| Compound | Case | Theory | Remark | Result |
|---|---|---|---|---|
| Si(100)-(2×1) with one Cl on each dimer atom and adsorbed WCl6 | molecular adsorption, coverage 0.85 nm⁻² | RPBE-D3//r2SCAN+rVV10 | not checked against measurements | electronic adsorption energy ΔE_ads, exothermic negative -0.32 eV |
| SiH2I2 on am-SiO2 with a surface OH concentration of 4.1×10¹⁴ cm⁻² | molecular adsorption, coverage 0.69 nm⁻² | rev-vdW-DF2//r2SCAN+rVV10 | the same calculation in r2SCAN+rVV10 missed its lab check; one small patch, and a learned potential made the glass; the surface is metastable, as it has a lower form | electronic adsorption energy ΔE_ads, exothermic negative -0.68 eV |
| MeCpH adsorbed on hydroxylated α-Al2O3(0001), with 15.3 bridging OH per nm² | molecular adsorption, coverage 0.73 nm⁻² | RPBE-D3//r2SCAN+rVV10 | not checked against measurements | electronic adsorption energy ΔE_ads, exothermic negative -0.70 eV |
| Mo(CO)6 on hydroxyl-covered monoclinic HfO2 (-111) with μ1-OH, bridging OH and H2O densities of 2.3, 2.3 and 2.3 nm⁻², respectively | molecular adsorption, coverage 0.76 nm⁻² | RPA+rSE@PBEsol//r2SCAN+rVV10 | not checked against measurements | electronic adsorption energy ΔE_ads, exothermic negative -0.65 eV |
| CO* on Ir(111) at a CO precoverage of 5.8 nm⁻² | slab area 1.03 × 10⁻¹⁴ cm² per cell | optB88-vdW//rev-vdW-DF2 | the same calculation in rev-vdW-DF2 missed its lab check on clean surfaces | adsorbate binding energy (negative = attractive) -1.93 eV; ΔΔE_ads vs. clean surface (positive = weaker binding) 0.21 eV |